First-principles data

r2SCAN ΔSCF on r2SCAN+rVV10 geometries gives a surface Co atom (bonded to 7 Si, and to Nb of the adsorbate; 0.6 Å below the adsorbate-free surface's top heavy atom; one of 3 alike) beside reacted NbCl5 (split into Cl3Nb (on Co and Si) and 2 × Cl (on Si)) on pristine CoSi$_2$(111) terminated by a complete Si–Co–Si triple layer (θ = 0.91 nm⁻²) (remark: its lab check passed, but had no case like this; its calibration, in a metal, may not carry over; other products may be lower) a Co 2p3/2 core-level binding energy (CLBE, Fermi-level reference, aligned to one measured peak) of 778.39 eV.
r2SCAN ΔSCF on r2SCAN+rVV10 geometries predicts that a surface Co atom (bonded to 9 Co, and to O of the adsorbate; 0.1 Å above the adsorbate-free surface's top heavy atom; one of 2 alike) beside the adsorbed product of the step OH* → O* + H* (earlier: OH is adsorbed alone) on clean Co(0001) surface (θ = 1.19 nm⁻²) (remark: its calibration, in a metal, may not carry over; the product may have lower forms; about the mean of a spin-split line) has a Co 2p3/2 core-level binding energy (CLBE, Fermi-level reference, aligned to one measured peak) of 778.47 eV.